Computed values

AgInSn(11-20) surface (R3m), 8.4 Å film; optB88-vdW; density of states within about 0.2 eV of the Fermi level 0.383 states/eV per atom
LaAgZn2 (Fm-3m); vdW-DF3-opt2; density of states within about 0.4 eV of the Fermi level 0.473 states/eV per atom
Sc4InGeC2 (P-6m2); DFT-LDA; density of states within about 0.4 eV of the Fermi level 0.463 states/eV per atom
Sc3CoAl3Sn2 (P-62m); vdW-DF3-opt1; density of states within about 0.2 eV of the Fermi level 0.378 states/eV per atom
L12 VCo3, point defect Ru_V, 1 in 8; r2SCAN+SOC; density of states within about 0.4 eV of the Fermi level 0.957 states/eV per atom
PdAu2Ag5 (Pbam); r2SCAN+SOC; density of states within about 0.4 eV of the Fermi level 0.280 states/eV per atom
MoRu2Ni (P4/mmm); GGA-PBEsol; density of states within about 0.4 eV of the Fermi level 0.840 states/eV per atom
BaSrRhO3 (C2/m); GGA-PBEsol; lowest optical phonon at the zone centre (negative if imaginary) 77.37 cm⁻¹
Ba2SrFeO6(100) surface (I4/m), 11.8 Å film; PET-OMat-S (machine-learned potential); surface energy 0.85 J/m2
KBiTe2(11-20) surface (R-3m), 4.5 Å film; HSE12; calculated band gap 2.47 eV
LaY4Se5 (R-3m), point defect N_i⁰, 30-atom cell; r²SCAN; largest shift of a host atom 0.454 Å
kesterite-type Cu2ZnGeS4, point defect P_Ge, 1 in 5; r²SCAN; net spin moment of the cell 0.992 μB; largest spin moment on one atom 0.142 μB
Mn2Fe3Ni3 (P4mm); GGA-PBEsol (remark: doubtful: the cells may be in different spin or electronic states, so their differences needn't come from the stated change); volume 10.6 Å³/atom
Hf2Te3 (R-3), (10-10) surface, 7.9 Å film; r²SCAN; density of states within about 0.2 eV of the Fermi level 0.402 states/eV per atom
In5P2As2Sb(010) surface (Cm), 6.5 Å film; HISS; ionization potential 5.55 eV
SrTl2P2 (C2/m); DFT-LDA; density of states within about 0.4 eV of the Fermi level 0.095 states/eV per atom
Nb4W2RuCu (R-3m), point defect V_W⁰, 32-atom cell, from the pure elements; r2SCAN+SOC (remark: doubtful: it includes the strain energy of another functional's geometry); formation energy 1.38 eV
Sn2Si5 (P1), point defect P_Si (site 7 of 10), 1 in 20; MGGAC; density of states within about 0.4 eV of the Fermi level 0.160 states/eV per atom
Pd3Ag2Sn(001) surface (P2/m), 6.9 Å film; HSE; density of states within about 0.2 eV of the Fermi level 0.242 states/eV per atom
MgGdAg(10-10) surface (P-62m), 6.6 Å film; HSE (remark: not the ground state; doubtful: the cell's symmetry or starting geometry may have kept it from a lower structure); magnetic moment 2.70 μB/atom
Hf2FeIr2CuGa2 (P-4m2); GGA-PBEsol; formation energy -0.55 eV/atom
LaIr2In2 (I4/mmm), (100) surface, 6.4 Å film; HSEsol+SOC; density of states within about 0.2 eV of the Fermi level 0.602 states/eV per atom
TaAs(10-10) surface (P63/mmc), 8.7 Å film; r²SCAN; work function 4.38 eV
Pb3SnS4 (Pmn21), point defect V_S⁰ (site 1 of 3), 32-atom cell, from the pure elements; GGA-PBEsol; formation energy 2.14 eV